Computed values

At the r2SCAN meta-GGA level, an In atom (bonded to 5 O and 1 H; to 5 O without the defect; 2.13 Å from the defect) at interstitial H (charge -1; as H on metal; nearest metals Ga at 1.6 Å, In at 2.1 Å, Zn at 2.6 Å, Zn at 3.2 Å and Zn at 3.3 Å) in InGaZnO4 quenched into the amorphous state at 3 K ps⁻¹ (remark: not checked against measurements; a learned potential made the glass; usually not the lowest form at this charge; includes a lasting rearrangement of the glass; without the cell's charged background, about 0.2 eV higher per unit of positive charge; with the core hole its sign may differ) shows a ΔE_B(In 1s, initial state) with respect to the pristine-film In average of 0.75 eV and an initial-state In 1s core-level binding energy shift relative to the same atom in the defect-free structure of 0.60 eV.